formula; space group; functional; result
tetragonal Ta₂Nb₅Au; #139; r2SCAN; "Au quadrupolar coupling constant CQ (absolute value) 5.69 MHz; Au NQR frequency ν_NQR (highest line) 2.85 MHz"
HfIrAl; Pnma; r2SCAN; "Ir quadrupolar coupling constant CQ (absolute value) 569 MHz; Ir NQR frequency ν_NQR (highest line) 328 MHz"
tetragonal Ba₂Pd₃AuGa₄; #115; r2SCAN; "Au quadrupolar coupling constant CQ (absolute value) 275 MHz; Au NQR frequency ν_NQR (highest line) 138 MHz"
La2RuIrP2O2; P-4m2; r2SCAN; "Ru quadrupolar coupling constant CQ (absolute value) 6.00 MHz; Ru NQR frequency ν_NQR (highest line) 1.80 MHz; EFG Vzz (Ir) 14.3 ×10²¹ V/m²; Ir-site field-gradient asymmetry parameter 0.00; Ir quadrupolar coupling constant CQ (absolute value) 282 MHz; Ir NQR frequency ν_NQR (highest line) 141 MHz"
tetragonal Mg₂IrCu; #123; r2SCAN; "Ir quadrupolar coupling constant CQ (absolute value) 314 MHz; Ir NQR frequency ν_NQR (highest line) 157 MHz"
La2Ir4AuAs3; P-4m2; r2SCAN; "Au quadrupolar coupling constant CQ (absolute value) 7.86 MHz; Au NQR frequency ν_NQR (highest line) 3.93 MHz"
NiAu2Zn4; I4/mmm; r2SCAN; "Au quadrupolar coupling constant CQ (absolute value) 74.7 MHz; Au NQR frequency ν_NQR (highest line) 37.4 MHz"
tetragonal Co₂RuIr; #119; r2SCAN; "Ir quadrupolar coupling constant CQ (absolute value) 54.8 MHz; Ir NQR frequency ν_NQR (highest line) 27.4 MHz"
tetragonal CaNiN; #123; r2SCAN; "Ni quadrupolar coupling constant CQ (absolute value) 10.1 MHz; Ni NQR frequency ν_NQR (highest line) 5.03 MHz; EFG Vzz (N) -1.97 ×10²¹ V/m²; N-site field-gradient asymmetry parameter 0.00; N quadrupolar coupling constant CQ (absolute value) 0.975 MHz; N NQR frequency ν_NQR (highest line) 0.731 MHz"
orthorhombic Cu₂AuZn₅; #69; r2SCAN; "Au quadrupolar coupling constant CQ (absolute value) 33.7 MHz; Au NQR frequency ν_NQR (highest line) 17.7 MHz"
tetragonal BaMnIrP₂; #119; r2SCAN; "Mn quadrupolar coupling constant CQ (absolute value) 13.0 MHz; Mn NQR frequency ν_NQR (highest line) 3.89 MHz; EFG Vzz (Ir) 15.7 ×10²¹ V/m²; Ir-site field-gradient asymmetry parameter 0.01; Ir quadrupolar coupling constant CQ (absolute value) 310 MHz; Ir NQR frequency ν_NQR (highest line) 155 MHz"
orthorhombic BaAu₂Si₂; #70; r2SCAN; "Au quadrupolar coupling constant CQ (absolute value) 493 MHz; Au NQR frequency ν_NQR (highest line) 256 MHz"
tetragonal TiTaPt₂; #123; r2SCAN; "Ta quadrupolar coupling constant CQ (absolute value) 384 MHz; Ta NQR frequency ν_NQR (highest line) 82.4 MHz; EFG Vzz (Pt) -13.8 ×10²¹ V/m²; Pt-site field-gradient asymmetry parameter 0.00"
rhombohedral Mg₂MnIrO₆; #146; r²SCAN+U; "Ir quadrupolar coupling constant CQ (absolute value) 210 MHz; Ir NQR frequency ν_NQR (highest line) 105 MHz"
orthorhombic SrNi₃Ir₂; #63; r2SCAN; "Ir quadrupolar coupling constant CQ (absolute value) 239 MHz; Ir NQR frequency ν_NQR (highest line) 127 MHz"
hexagonal BaCa₃Rh; #194; r2SCAN; "Ca quadrupolar coupling constant CQ (absolute value) 2.03 MHz; Ca NQR frequency ν_NQR (highest line) 0.414 MHz; EFG Vzz (Rh) -6.97 ×10²¹ V/m²; Rh-site field-gradient asymmetry parameter 0.00"
rhombohedral Ce₂Ni₃Os; #166; r2SCAN; "Os quadrupolar coupling constant CQ (absolute value) 696 MHz; Os NQR frequency ν_NQR (highest line) 348 MHz"
orthorhombic BaAuP; #63; r²SCAN+rVV10; "Au quadrupolar coupling constant CQ (absolute value) 766 MHz; Au NQR frequency ν_NQR (highest line) 385 MHz"
Fe6CoIr; Cmmm; r2SCAN; "Ir quadrupolar coupling constant CQ (absolute value) 87.9 MHz; Ir NQR frequency ν_NQR (highest line) 46.4 MHz"
orthorhombic BaEu₂NiO₅; #71; r²SCAN+U; "Ni quadrupolar coupling constant CQ (absolute value) 28.3 MHz; Ni NQR frequency ν_NQR (highest line) 14.2 MHz"
Sr2RuIrIn4; Amm2; r2SCAN; "Ir quadrupolar coupling constant CQ (absolute value) 205 MHz; Ir NQR frequency ν_NQR (highest line) 109 MHz"
tetragonal Hf₃Mo₂Au; #123; r2SCAN; "Au quadrupolar coupling constant CQ (absolute value) 376 MHz; Au NQR frequency ν_NQR (highest line) 188 MHz"
orthorhombic BaAuGe₂; #63; r2SCAN; "Au quadrupolar coupling constant CQ (absolute value) 566 MHz; Au NQR frequency ν_NQR (highest line) 296 MHz"
rhombohedral CaIr₆Ga₁₂; #166; r2SCAN; "Ir quadrupolar coupling constant CQ (absolute value) 198 MHz; Ir NQR frequency ν_NQR (highest line) 113 MHz"